{"compound": "GeK2PbS4Sn", "space_group": "Cm", "method": "PET-MAD-S 1.6 (machine-learned potential)", "bulk modulus K [GPa]": 26}
{"compound": "SeSnTeZn", "space_group": "P63mc", "method": "rev-vdW-DF2", "average volume per atom [Å^3/atom]": 30}
{"compound": "CdF6Hf", "space_group": "P4/mmm", "system": "-2.25% equibiaxial strain in (001)", "method": "TPSS", "computed electronic band gap [eV]": 0.0}
{"compound": "CO2Ti6", "space_group": "P-31m", "method": "PBEsol", "heat of formation [eV per atom]": -1.5}